Calculated properties

Within LDA, Cd₆SSe₂Te₃ (Pmm2) is found to have an electron effective mass of 0.04 m_e.

C4HN5 (P21/c) was studied in r2SCAN+D3(BJ)-ATM, where its electron effective mass equals 2.58 m_e.

zinc molybdenum oxide (C2/c) was studied in HSE, where its electron effective mass equals 3.42 m_e.

beta-tellurium(IV) oxide was studied in AK13, where its electron effective mass equals 0.70 m_e.

Within r2SCAN+rVV10, CdZn₃Se₂Te₂ (R3m) is found to have an electron effective mass of 0.11 m_e.

C₆H₁₁NSe₅ (P1) (under 4 GPa) was studied in r2SCAN+D3(BJ), where its electron effective mass equals 1.11 m_e.

Within rVV10, C₈H₉NOTe (P1̄) (under 1.5 GPa) is found to have an electron effective mass of 2.39 m_e.

Within LDA+U, disodium hexafluorozirconate (P3̄1m) (remark: doubtful) is found to have an electron effective mass of 5.52 m_e.

Within r²SCAN, MgAlNO (Pmc2₁) is found to have an electron effective mass of 0.32 m_e.

Within AM05, Zn2HgS2Te (I-4m2) (at 6 GPa) is found to have an electron effective mass of 0.10 m_e.

Within LDA, SrCuSeF (P4/nmm) ((001) in-plane biaxial strain of -1.5%) is found to have an electron effective mass of 0.22 m_e.

NaBaTiBiO₆ (F4̄3m) ((001) in-plane biaxial strain of +1%) was studied in LDA (remark: doubtful), where its electron effective mass equals 0.35 m_e.

niobyl arsenate (P4/nmm) was studied in MS1, where its electron effective mass equals 0.49 m_e.

C₃₀H₃₆Br₂N₂O₄ (P1̄) was studied in rVV10 (remark: doubtful: the cell isn't fully relaxed), where its electron effective mass equals 3.75 m_e.

Within r²SCAN, Pb₂ScBiO₆ (R3̄) (+0.75% [0001] uniaxial strain) is found to have an electron effective mass of 0.55 m_e.

Within HSE06+D3(BJ), Zr₂SnS₂Se₄ (P3m1) is found to have an electron effective mass of 0.46 m_e.